crystal  symmetry  case  method  remark  CBM effective mass [mₑ]
potassium ytterbium diselenide  P6₃/mmc, No. 194  -  HSE  -  0.50
SbOBr  P4/nmm  +4.5% biaxial strain in the (001) plane  vdW-DF-cx  doubtful: it relaxed to a cell whose proportions differ from the given one's by over 8%  0.46
C2N2S2Se  Pnma  -  N12  -  0.82
Al5B2P2As5  R3m  -  r²SCAN  -  0.26
dry ice (carbon dioxide)  -  P = 2 GPa  r2SCAN+D4  -  0.73
HfTi₃O₈  Immm, No. 71  uniaxial [100] strain of +1.6%, laterally clamped  HSE  -  1.03
RbKHgTe  F-43m  -  GGA-PBEsol  -  0.35
YLuAl₂O₆  P3̄m1, No. 164  -  TASK  -  0.43
hexagonal mercury oxide  -  under biaxial strain of -1.5% in the (101̄0) plane  r2SCAN+D4  -  1.85
SnCd₃SeTe₃  R3m, No. 160  -  GGA-PBEsol  doubtful: the gap is so narrow that the bands may be inverted  0.12
Na₂NiO₂  Immm, No. 71  -1.5% biaxial (100) strain at constant perpendicular cell length  r²SCAN  -  1.35
AlSiO3  P-31m  -  HSE  doubtful  1.10